Calculated properties

Crystal & Symmetry & System & Method & Remark & Result \\
\hline
interstitial Au in amorphous Ni60Nb40 & - & relaxed from the largest voids, mean over sites & r2SCAN meta-GGA & a learned potential made the glass & Q_B(Au) at the TS of the lowest-E_a hop -0.97 e; volume of the Bader basin of Au at the easiest hop's saddle 19.6 Å³; magnetic moment on Au at the transition state for the lowest-energy-barrier hop 0 μB; distance between Au and the closest neighboring atom at the saddle point of the lowest-barrier jump 2.45 Å \\
cobalt & No. 194 & (0001) cleavage through a layer of substitutional Au on Co sites, 4.78 Au per nm² or 1 per 4 primitive cells of the plane, neutral cell, cut between atomic planes 1.98 Å apart, with Au in the crystal before cleaving & DFT (PBEsol) & - & QTAIM atomic charge q(Au) -0.67 e; shortest gold-cobalt distance 2.457 Å; Au magnetic moment 0.14 μB; dilation normal to the plane of the sheet 0.19 Å \\
ditungsten carbide & No. 162 & Au-on-W substitution (Au_W) & r2SCAN meta-GGA & - & QTAIM atomic charge q(Au) -0.35 e; Au magnetic moment 0 μB; relaxation volume ΔV_rel 4.4 Å³; shortest gold-carbon distance 2.24 Å; shortest gold-tungsten distance 2.70 Å \\
CuAu intermetallic & No. 123 & L10 structure & r2SCAN meta-GGA & - & net Bader charge of Au on the site with 8 Cu and 4 Au nearest neighbors -0.35 e; net Bader charge of Cu on the site with 8 Au and 4 Cu nearest neighbors 0.35 e \\